Simulation summary

When tetragonal MgSrSb₂ (I4/mmm) is calculated with r²SCAN+rVV10, the mean Bader basin volume V_Bader of Sr is 20.8 Å^3, the mean Bader basin volume V_Bader of Mg is 7.2 Å^3 and the mean Bader basin volume V_Bader of Sb is 45.2 Å^3.